{"compound": "W3Ir", "space_group": "Pm-3n", "method": "SOGGA", "lowest zone-center optical phonon frequency (negative if imaginary) [cm⁻¹]": 96.62}
{"compound": "CH4N2O", "space_group": "P21212", "system": "at 1 GPa", "method": "rVV10", "lowest zone-center optical phonon frequency (negative if imaginary) [cm⁻¹]": 96.45}
{"compound": "tetragonal Sc5Fe4Cu", "space_group": "P4/mmm", "method": "SevenNet-0 (machine-learned potential)", "lowest zone-center optical phonon frequency (negative if imaginary) [cm⁻¹]": -32.48}
{"compound": "tetragonal Rb2SnBrI3", "space_group": "I4mm", "method": "PET-OMat-S (machine-learned potential)", "lowest zone-center optical phonon frequency (negative if imaginary) [cm⁻¹]": -28.14}
{"compound": "hexagonal Ti2WCu6", "space_group": "P6/mmm", "method": "PET-MAD-S 1.6 (machine-learned potential)", "lowest zone-center optical phonon frequency (negative if imaginary) [cm⁻¹]": 46.30}
{"compound": "tetragonal Rb2TiWN4", "space_group": "I-4", "method": "PBEsol", "lowest zone-center optical phonon frequency (negative if imaginary) [cm⁻¹]": 51.41, "orientationally averaged electronic relative permittivity εr,∞": 6.852, "isotropically averaged refractive index n(λ → ∞)": 2.618}
{"compound": "trigonal In4NPBi2", "space_group": "P3m1", "method": "PET-MAD-S 1.6 (machine-learned potential)", "lowest zone-center optical phonon frequency (negative if imaginary) [cm⁻¹]": 12.50}
{"compound": "orthorhombic Ca2CdTe3", "space_group": "Immm", "method": "PBEsol", "lowest zone-center optical phonon frequency (negative if imaginary) [cm⁻¹]": -30.43}
{"compound": "tetragonal ScAuPb5", "space_group": "P4/mmm", "method": "PBEsol", "lowest zone-center optical phonon frequency (negative if imaginary) [cm⁻¹]": 32.97}
{"compound": "C12H12Cl4N2Ni", "space_group": "P-1", "method": "rVV10", "lowest zone-center optical phonon frequency (negative if imaginary) [cm⁻¹]": 47.34}
{"compound": "C12H4N4S3", "space_group": "Pna21", "system": "at 1.5 GPa", "method": "MACE-MPA-0+D3(BJ) (machine-learned potential)", "lowest zone-center optical phonon frequency (negative if imaginary) [cm⁻¹]": 24.43}
{"compound": "monoclinic C10H6O6", "space_group": "C2/c", "method": "HSE06+D3(BJ)", "lowest zone-center optical phonon frequency (negative if imaginary) [cm⁻¹]": 49.66}
{"compound": "rhombohedral Ga2Al2BP5", "space_group": "R3m", "method": "PET-OMAD-S (machine-learned potential)", "lowest zone-center optical phonon frequency (negative if imaginary) [cm⁻¹]": 56.08}
{"compound": "Lu6NiIn2", "space_group": "P-62m", "method": "PET-OMat-S (machine-learned potential)", "lowest zone-center optical phonon frequency (negative if imaginary) [cm⁻¹]": 47.67}
{"compound": "rhombohedral LiRuBi2O6", "space_group": "R3", "method": "SevenNet-l3i5 (machine-learned potential)", "remark": "not the ground state", "lowest zone-center optical phonon frequency (negative if imaginary) [cm⁻¹]": 77.06}
{"compound": "tetragonal Sr2CoH5", "space_group": "I4mm", "method": "MACE-MPA-0 (machine-learned potential)", "lowest zone-center optical phonon frequency (negative if imaginary) [cm⁻¹]": 129.6}
{"compound": "tetragonal EuMg2Ge2", "space_group": "I4/mmm", "method": "PET-OMat-S (machine-learned potential)", "lowest zone-center optical phonon frequency (negative if imaginary) [cm⁻¹]": 79.18}
{"compound": "Zr3Ru4Ge4", "space_group": "Immm", "method": "PET-OMAD-S (machine-learned potential)", "lowest zone-center optical phonon frequency (negative if imaginary) [cm⁻¹]": 90.63}
{"compound": "orthorhombic Ca2SmIr", "space_group": "Cmcm", "method": "SevenNet-0 (machine-learned potential)", "lowest zone-center optical phonon frequency (negative if imaginary) [cm⁻¹]": 42.43}
{"compound": "orthorhombic Fe3Co3Ni", "space_group": "Fmm2", "method": "EAM (force field)", "lowest zone-center optical phonon frequency (negative if imaginary) [cm⁻¹]": -26.77}
{"compound": "Cd3Hg2Te5", "space_group": "Imm2", "method": "Stillinger-Weber (force field)", "lowest zone-center optical phonon frequency (negative if imaginary) [cm⁻¹]": 37.83}
{"compound": "tetragonal Pt3HgIn2", "space_group": "P4/mmm", "method": "PBEsol", "lowest zone-center optical phonon frequency (negative if imaginary) [cm⁻¹]": 41.99}
{"compound": "zinc-blende SiSn", "system": "ε_biax = -0.75% in the (111) plane", "method": "r²SCAN", "lowest zone-center optical phonon frequency (negative if imaginary) [cm⁻¹]": 351.3}
{"compound": "In5NSb4", "space_group": "Cmmm", "method": "PET-OMAD-S (machine-learned potential)", "lowest zone-center optical phonon frequency (negative if imaginary) [cm⁻¹]": -129.6}